crystal; theory; result; lab value
AlN; DFT-PBEsol; ω_max(Γ) with LO-TO splitting 895 1/cm; zone-centre LO phonon 910 cm⁻¹ (wurtzite, polar optical phonon)
B2 CsBr; RPBE; "ω_max(Γ) with LO-TO splitting 89.5 1/cm; wavenumber of the LO mode at the zone centre 89.5 1/cm"; zone-centre LO phonon 112 cm⁻¹ (infrared reflectivity oscillator fit)